DFT results

Calculations on the Ti + Ta system (two neutral atoms in free space) (most stable electronic state found, E = 0 for the dissociated atoms) with scalar-relativistic ωB97M-V (remark: not checked against measurements) yield an interaction energy ΔE_int at 0.3 Å of 9012.4 eV, an interaction energy ΔE_int at 0.35 Å of 6003.9 eV, an interaction energy ΔE_int at 0.4 Å of 4095.6 eV, an interaction energy ΔE_int at 0.45 Å of 2850.9 eV, an interaction energy ΔE_int at 0.5 Å of 2035.7 eV and an interaction energy ΔE_int at 0.6 Å of 1108.4 eV.

Calculations on the H + Li system (two neutral atoms in free space) (most stable electronic state found, E = 0 for the dissociated atoms) with scalar-relativistic LDA (remark: not checked against measurements) yield an interaction energy ΔE_int at 1.2 Å of -1.798 eV.

Calculations on the V + Rh system (two neutral atoms in free space) (most stable electronic state found, E = 0 for the dissociated atoms) with scalar-relativistic Hartree-Fock (remark: not checked against measurements) yield an interaction energy ΔE_int at 0.25 Å of 10591.2 eV, an interaction energy ΔE_int at 0.3 Å of 6950.5 eV, an interaction energy ΔE_int at 0.35 Å of 4653.4 eV, an interaction energy ΔE_int at 0.4 Å of 3251.4 eV, an interaction energy ΔE_int at 0.45 Å of 2337.9 eV and an interaction energy ΔE_int at 0.5 Å of 1720.3 eV.

With scalar-relativistic MP2, we obtain for the Al + Br system (two neutral atoms in free space) (most stable electronic state found, E = 0 for the dissociated atoms) (remark: not checked against measurements) an interaction energy ΔE_int at 0.5 Å of 939.6 eV, an interaction energy ΔE_int at 0.6 Å of 541.3 eV, an interaction energy ΔE_int at 0.7 Å of 314.3 eV, an interaction energy ΔE_int at 0.8 Å of 192.5 eV, an interaction energy ΔE_int at 0.9 Å of 124.4 eV and an interaction energy ΔE_int at 1 Å of 83.39 eV.

Calculations on the Ag + Ir system (two neutral atoms in free space) (most stable electronic state found, E = 0 for the dissociated atoms) with scalar-relativistic PBE0 (remark: not checked against measurements) yield an interaction energy ΔE_int at 0.9 Å of 432.9 eV and an interaction energy ΔE_int at 1 Å of 266.2 eV.

With scalar-relativistic Hartree-Fock, we obtain for an isolated pair of neutral Kr and La atoms (lowest electronic state found, relative to the separate atoms) (remark: not checked against measurements) an interaction energy ΔE_int at 0.35 Å of 7947.3 eV, an interaction energy ΔE_int at 0.4 Å of 5437.2 eV, an interaction energy ΔE_int at 0.45 Å of 3868.1 eV, an interaction energy ΔE_int at 0.5 Å of 2857.4 eV, an interaction energy ΔE_int at 0.6 Å of 1661.4 eV and an interaction energy ΔE_int at 0.7 Å of 990.9 eV.

Calculations on the P + Kr system (two neutral atoms in free space) (most stable electronic state found, E = 0 for the dissociated atoms) with scalar-relativistic Hartree-Fock (remark: not checked against measurements) yield an interaction energy ΔE_int at 1.1 Å of 80.39 eV, an interaction energy ΔE_int at 1.2 Å of 54.87 eV, an interaction energy ΔE_int at 1.3 Å of 37.42 eV, an interaction energy ΔE_int at 1.4 Å of 25.68 eV, an interaction energy ΔE_int at 1.5 Å of 17.86 eV and an interaction energy ΔE_int at 1.6 Å of 12.66 eV.

With scalar-relativistic MP2, we obtain for the Be + Cd system (two neutral atoms in free space) (most stable electronic state found, E = 0 for the dissociated atoms) (remark: not checked against measurements) an interaction energy ΔE_int at 1 Å of 38.96 eV, an interaction energy ΔE_int at 1.1 Å of 26.13 eV, an interaction energy ΔE_int at 1.2 Å of 18.03 eV, an interaction energy ΔE_int at 1.3 Å of 12.69 eV, an interaction energy ΔE_int at 1.4 Å of 9.067 eV and an interaction energy ΔE_int at 1.5 Å of 6.566 eV.